Simulation summary

* Cu₄GeO₄ (space group C2/m, no. 12): r2SCAN mean atomic volume 11.2 Å³ per atom
* LaFeGeO₅ (space group C2/c, no. 15): r2SCAN enthalpy of formation -2.44 eV/atom